Task: estimate the PBEsol result for Zr3Ta3Mo2Si4 [Amm2] (+3.6% shear strain between [100] and [001]).
Answer: calculated band gap 0.00 eV

Q: What does HSE06 give for CrNbN2 (chromium niobium nitride) [P4/mmm]?
A: The calculated band gap is 0.00 eV.

Q: What does PBEsol give for ordered Mg0.5Zn0.5 [Pm-3m] (at 7.5 GPa)?
A: The calculated band gap is 0.00 eV.
Experiment gives Mg0.5Zn0.5 (oP4 (AuCd type), Pmma) at ambient pressure a band gap of 0 eV (a metal, no gap).

Task: estimate the r2SCAN+SOC result for Pd5Ge2Si3 [C2/m] (at 6 GPa).
Answer: calculated band gap 0.00 eV